First-principles data

| crystal | system | functional | remark | C_Q(¹⁷O) [MHz] | electric-field-gradient (EFG) asymmetry η |
|---|---|---|---|---|---|
| a-InGaZnO (In:Ga:Zn = 2:1:3) | O atom (neighbours Zn at 1.94 Å (which has 4 O), In at 2.15 Å (5 O), Zn at 2.16 Å (5 O), In at 2.24 Å (5 O); 3.34 Å from the defect) at an O vacancy holding one H (charge +1; as H on metal; the missing O was bonded to 1 In and 2 Zn; nearest metals Zn at 2.0 Å, Zn at 2.2 Å, In at 2.5 Å, Zn at 3.0 Å and In at 3.1 Å) | r²SCAN | such values missed their lab check; a learned potential made the glass | -3.84 | 0.84 |